DFT results

## ScInSe3 (P21/m)
HSE12 results
computed band gap: 2.1 eV

## PtZrSnSe6 (P312), on the lattice of HfZrSnSe6
HSE06 results
computed band gap: 1.1 eV